Simulation summary

Fe₂PdMn (P3m1), +2% equibiaxial strain in (0001) by r2SCAN (remark: not the ground state) -> density of states N(E) averaged over approximately E_F ± 0.2 eV 0.875 states/eV per atom, average Fermi velocity 2.802 10⁵ m/s, spin polarization P close to the Fermi level -66.68 %, largest on-site spin moment 3.450 μB
InGaS₃ (R3c), -3% equibiaxial strain in (0001) by PBEsol -> E(ε) − E(0) 20.82 meV atom⁻¹, average in-plane stress (tensile positive) -5.798 GPa
SnGeSe₂ (P4/mmm) by PBEsol -> bulk modulus B 61 GPa
Pt₃NiGe₂Si₂ (Pm) by PET-OMat-S (machine-learned potential) (remark: without LO-TO splitting) -> highest Γ-point phonon frequency 395 cm-1
skutterudite IrSb₃, -0.8% [111] uniaxial strain by AM05 -> computed energy band gap 0.18 eV
h-BN (P63/mmc), +5.4% shear strain between [1-100] and [11-20] by GFN1-xTB (tight binding) (remark: doubtful) -> hole effective mass (harmonic mean over directions) 1.258 m₀
CrTi₃ZrN₅ (I4mm), -2.4% (001) biaxial strain, out-of-plane dimension fixed by r2SCAN+rVV10 -> net magnetization 0.23 Bohr magnetons per atom
WMoSe4 (Pmma), +3% biaxial strain in the (100) plane, other dimensions held by PBE+D3(BJ) -> E(ε) − E(0) 23.67 meV atom⁻¹, average in-plane stress (tensile positive) 6.134 GPa
tetragonal BaTiO3 (P4mm) by PBEsol (remark: doubtful) -> min. O–1NN distance 1.851 angstrom
Sn₄Te₃Se, two-dimensional structure by LDA -> VBM depth below vacuum 4.58 eV
HfO2 (P42/nmc), -2% biaxial strain in the (110) plane by MACE-MPA-0 (machine-learned potential) -> E(ε) − E(0) 12.08 meV atom⁻¹, average in-plane stress (tensile positive) -9.140 GPa
PdAu₄Cu₃Sn₄ (C2/m) by r2SCAN+D3(BJ)-ATM -> enthalpy of formation -0.13 eV per atom
PbCd₃Se₂Te₂ (Pm) by HSE06@PBE -> computed energy band gap 1.50 eV
AlGa3P4 (P-43m), +1.2% biaxial strain in the (001) plane by PBEsol -> ρ_calc 3.656 g/cc, mean nearest-neighbour distance 2.367 angstrom, min. P–1NN distance 2.366 angstrom, longest P bond length in the first coordination shell 2.371 angstrom, lattice strain perpendicular to the (001) planes -1.124 %
layered perovskite Rb₂MnF₄, +0.75% equibiaxial strain in (001) by PET-OMat-S (machine-learned potential) -> volume per atom 18.8 Å3/atom
AlB₃N₂P₂ (Pmm2) by PET-OMAD-S+D3(BJ) (machine-learned potential) -> volume per atom 12.4 Å3/atom
TiHfCN (Cm) by PBE -> computed energy band gap 0.00 eV
Pt4SSe4Te3 (P3m1), -1.5% biaxial strain in the (0001) plane by PBE+D3(BJ) -> a 3.802 angstrom, cell length c 19.81 angstrom, ρ_calc 10.12 g/cc, mean nearest-neighbour distance 2.565 angstrom, min. Te–1NN distance 2.628 angstrom, longest Te bond length in the first coordination shell 2.657 angstrom
AlBN₂ (R3m), pressure: 2.5 GPa by LDA -> ε_∞ (isotropic average) 4.810, long-wavelength index of refraction (isotropic average) 2.193, optical anisotropy Δn (n_e − n_o) -0.008
Sr₂Bi₂O₄BrCl (Amm2), -1.5% equibiaxial strain in (001) by PBE -> hole effective mass (harmonic mean over directions) 2.598 m₀, E(ε) − E(0) 3.915 meV atom⁻¹, average in-plane stress (tensile positive) -1.846 GPa
Cd₃AsSb (Cmme) by PBE -> a 8.746 angstrom, b 9.781 angstrom, cell length c 6.844 angstrom, ρ_calc 6.058 g/cc, mean nearest-neighbour distance 2.819 angstrom
Al₄NPAs₂ (I4̄) by PBE+D4 -> hole effective mass (harmonic mean over directions) 1.051 m₀
CsAgO (I4/mmm) by HSE06@PBE -> computed E_g^dir 2.944 eV
WTiO₄ (I4̄m2), +1.5% equibiaxial strain in (001) by PBEsol+U -> density of states N(E) averaged over approximately E_F ± 0.2 eV 0.347 states/eV per atom